DFT results

- RuIr<sub>4</sub>(1 1 0) slab (space group I4/m), thickness t = 8.5 Å: r²SCAN work function 5.09 eV
- TaCuZn<sub>2</sub>(1 1 0) slab (space group P4/mmm), thickness t = 3.9 Å: GGA-PBEsol work function 4.31 eV